DFT results

At the r²SCAN ΔSCF on r²SCAN+rVV10 geometries level, a C atom (bonded to 3 H and O) of intact adsorbed Hf(MeCp)2Me(OMe) on (1̄11)-oriented monoclinic HfO₂ after surface hydroxylation (2.3 × 10¹⁴ terminal and 2.3 × 10¹⁴ bridging OH groups/cm²) (adsorption density 0.76 nm⁻²) (remark: its lab check passed, but had no case like this) shows a C 1s BE (vs. E_vac of the adsorbate-free surface, one-point calibration to experiment) of 291.15 eV.